Calculated properties

A15 SbTa₃ (310) | r2SCAN+rVV10 | WF 4.08 eV
Ni4Al (I4/m), (231) surface | r2SCAN meta-GGA | WF 4.65 eV
MgPtSi (Pnma), (100) surface | r2SCAN meta-GGA | WF 3.34 eV
hexagonal tungsten digermanide (WGe₂) (P6₂22, No. 180), (10-12) facet | r2SCAN meta-GGA | WF 4.67 eV
Pd12ZnBi3 (P4/mmm), (114) surface | r2SCAN meta-GGA | WF 4.57 eV
ScPd4Au4 (I4/mmm), (001) surface | r2SCAN meta-GGA | WF 4.69 eV
monoclinic BaPd₂SbSn (102) (P2₁/m, No. 11) | r2SCAN meta-GGA | WF 3.68 eV
cubic La₃Sn (111) (Pm-3m, No. 221) | r2SCAN meta-GGA | WF 3.11 eV